compound  symmetry  case  method  remark  solution energy of Sc relative to bulk Sc and bulk Pd [eV]
Pd2Si  P-62m, No. 189  Sc at the Pd position (Sc_Pd), lowest-energy inequivalent site  RPBE on r²SCAN geometries  not checked against measurements  -0.79